Cu5Zn8 in I-43m (-1% biaxial strain in the (001) plane) was studied in PBE (remark: doubtful), where its DOS near E_F (about ±0.4 eV) equals 0.203 states/eV per atom.